Crystal & Symmetry & System & Theory & Result \\
\hline
WPtS4 & P2/m & - & PBE+D3(BJ) & a-axis lattice constant 5.205 Å; lattice constant b 3.395 Å; unit cell dimension c 6.216 Å; mass density 7.671 g cm⁻³; mean NN distance 2.402 Å; angle between the a and c axes of the conventional cell 91.71 ° \\
MoZr2SiO8 & P-42m & at 7.5 GPa & DFT (PBEsol) & a-axis lattice constant 4.984 Å; unit cell dimension c 4.812 Å; mass density 6.037 g cm⁻³; mean NN distance 1.844 Å; Mo-site bond length averaged over the 4 nearest neighbours 1.929 Å \\
RuCu9Al2 & P-3m1 & at 7.5 GPa & DFT (r2SCAN) & a-axis lattice constant 4.036 Å; unit cell dimension c 9.885 Å; mass density 8.655 g cm⁻³; mean NN distance 2.440 Å; shortest center-to-vertex distance in the Cu coordination polyhedron 2.416 Å; maximum distance from Cu to its first-shell neighbors 2.860 Å \\
CdHgS2 & Pmm2 & - & DFT (PBE) & a-axis lattice constant 4.224 Å; lattice constant b 4.224 Å; unit cell dimension c 17.86 Å; mass density 5.896 g cm⁻³; mean NN distance 2.579 Å; shortest center-to-vertex distance in the Cd coordination polyhedron 2.571 Å \\
HfSn$_{3}$S$_{8}$ & P$\bar{4}$m2 & at p = 4.5 GPa & r2SCAN+D3(BJ) & a-axis lattice constant 4.219 Å; unit cell dimension c 14.04 Å; mass density 5.256 g cm⁻³; mean NN distance 2.449 Å; shortest center-to-vertex distance in the Hf coordination polyhedron 2.416 Å; maximum distance from Hf to its first-shell neighbors 2.416 Å \\
WCu5 & P6322 & - & DFT (r2SCAN) & a-axis lattice constant 4.468 Å; unit cell dimension c 8.578 Å; mass density 11.23 g cm⁻³; mean NN distance 2.566 Å; shortest center-to-vertex distance in the W coordination polyhedron 2.579 Å; maximum distance from W to its first-shell neighbors 2.616 Å \\
Hf2GeSiTe2 & P-4m2 & +3% biaxial strain in the (001) plane & DFT (PBEsol) & a-axis lattice constant 3.812 Å; unit cell dimension c 8.441 Å; mass density 9.651 g cm⁻³; mean NN distance 2.811 Å; shortest center-to-vertex distance in the Si coordination polyhedron 2.696 Å; maximum distance from Si to its first-shell neighbors 2.814 Å \\
RbBaVO$_{3}$ & Cmce & - & PBE+U & a-axis lattice constant 5.998 Å; lattice constant b 11.85 Å; unit cell dimension c 13.16 Å \\